Task: estimate the r2SCAN result for the (210) surface plane of Ti$_5$Mn$_7$Sn$_4$ (space group P-43m, cubic).
Answer: specific surface energy 1.54 J/m2

Q: What does r²SCAN+U give for the (10-13) surface plane of AlCr$_7$O$_{12}$ (space group P3, trigonal) (remark: may be polar)?
A: The specific surface energy is 1.74 J/m2.

Q: What does r2SCAN give for the (011) surface plane of Ga$_2$O$_3$ (space group Immm, orthorhombic)?
A: The specific surface energy is 0.94 J/m2.

Q: What does r²SCAN+rVV10 give for the (116) surface plane of HgGeSb$_2$ (space group I-42d, tetragonal)?
A: The specific surface energy is 0.52 J/m2.

Q: What does r2SCAN give for the (2-1-12) surface plane of PtAs$_2$O$_6$ (space group P-31m, trigonal) (remark: perhaps lowered by a distortion)?
A: The specific surface energy is 0.72 J/m2.

Task: estimate the r2SCAN result for the (210) surface plane of SrI$_2$ (space group Pbca, orthorhombic).
Answer: specific surface energy 0.20 J/m2

Task: estimate the r2SCAN result for the (310) surface plane of Li$_3$La$_3$As$_4$ (space group I-43d, cubic).
Answer: specific surface energy 0.56 J/m2

Q: What does r²SCAN+rVV10 give for tetragonal SnHg₂Sc(110) surface (space group P4/mmm, #123)?
A: The specific surface energy is 0.90 J/m2.

Task: estimate the r2SCAN result for the (011) surface plane of MnFe (space group Pmmn, orthorhombic).
Answer: specific surface energy 2.05 J/m2

Q: What does r2SCAN give for the (0001) surface plane of Nb$_3$W$_3$Mn$_7$ (space group R3m, rhombohedral)?
A: The specific surface energy is 2.65 J/m2.

Q: What does r²SCAN+rVV10 give for the (110) surface plane of ordered CdTe$_{0.875}$Se$_{0.125}$ (space group F-43m, cubic)?
A: The specific surface energy is 0.38 J/m2.

Q: What does r2SCAN give for the (01-12) surface plane of La$_3$RhSe$_2$ (space group P-3m1, trigonal)?
A: The specific surface energy is 0.63 J/m2.

Q: What does r2SCAN give for the (310) surface plane of CsBiBr$_2$ (space group P4/mmm, tetragonal)?
A: The specific surface energy is 0.08 J/m2.

Task: estimate the r2SCAN result for the (01-13) surface plane of La$_6$Gd$_2$O$_{11}$ (space group P-3m1, trigonal).
Answer: specific surface energy 0.82 J/m2

Task: estimate the r2SCAN result for the (110) surface of CaB3O4(OH)3 (space group P21/c).
Answer: specific surface energy 0.68 J/m2

Q: What does r2SCAN give for the (011) surface plane of Ag$_2$TaSbO$_6$ (space group Imma, orthorhombic)?
A: The specific surface energy is 1.04 J/m2.

Q: What does r2SCAN give for the (100) surface of Cs2SiSb2 (space group Ibam)?
A: The specific surface energy is 0.15 J/m2.

Task: estimate the PBEsol result for the (111) surface plane of Re$_3$Al (space group Pm-3n, cubic).
Answer: specific surface energy 2.69 J/m2

Task: estimate the r2SCAN result for the (111) surface plane of MnIrPt (space group P4mm, tetragonal).
Answer: specific surface energy 2.28 J/m2

Q: What does r²SCAN+rVV10 give for the (02-27) surface plane of Hg$_3$P$_2$I$_2$ (space group R-3m, rhombohedral)?
A: The specific surface energy is 0.40 J/m2.

Task: estimate the r2SCAN result for the (30-31) surface plane of BaCO$_3$ (space group P-62m, hexagonal) (remark: perhaps lowered by a distortion).
Answer: specific surface energy 0.10 J/m2

Q: What does r2SCAN give for the (211) surface plane of Ti$_3$Sn (space group Pm-3n, cubic)?
A: The specific surface energy is 1.73 J/m2.

Task: estimate the r2SCAN result for the (331) surface plane of Heusler ScPd$_2$Ga.
Answer: specific surface energy 1.47 J/m2

Q: What does r2SCAN give for the (100) surface of GdCuCr4S8 (space group F-43m) (remark: may be polar)?
A: The specific surface energy is 0.55 J/m2.

Q: What does r²SCAN+rVV10 give for the (21-1) surface plane of ordered Hg$_{0.2}$Zn$_{0.8}$Se (space group C2, monoclinic)?
A: The specific surface energy is 0.49 J/m2.

Task: estimate the r²SCAN+rVV10 result for the (110) surface plane of LiZn$_2$GaSe$_4$ (space group I-42m, tetragonal).
Answer: specific surface energy 0.56 J/m2

Task: estimate the r2SCAN result for the (001) surface plane of MgTi$_5$Cr$_6$Ge$_6$ (space group Amm2, orthorhombic).
Answer: specific surface energy 1.90 J/m2

Q: What does r2SCAN give for the (010) surface plane of CsK$_2$LiGe$_3$Si (space group Pnma, orthorhombic) (remark: perhaps lowered by a distortion)?
A: The specific surface energy is 0.33 J/m2.

Q: What does r2SCAN give for the (221) surface plane of Fe$_6$CoPt (space group Pm-3, cubic)?
A: The specific surface energy is 2.36 J/m2.

Task: estimate the r2SCAN result for the (112) surface plane of Mn$_3$CuPo$_4$ (space group I-42m, tetragonal) (nonmagnetic calculation).
Answer: specific surface energy 0.28 J/m2

Q: What does r2SCAN give for the (213) surface plane of Li$_2$MnGe (space group I4/mmm, tetragonal)?
A: The specific surface energy is 0.47 J/m2.

Q: What does r2SCAN give for the (10-10) surface plane of YCo (space group P6$_3$/mmc, hexagonal)?
A: The specific surface energy is 1.28 J/m2.